Vacancy-mediated migration of Co in aluminum (space group Fm-3m) (Al-site substitutional–vacancy pair, vacancy also on the Al site) was studied in DFT-r2SCAN, where its μ(Co) in the lowest-energy state equals 0 Bohr magnetons, its ground-state relaxation volume equals -15.2 Å^3 and its d_min(Co-Al) in the lowest-energy configuration equals 2.59 Å.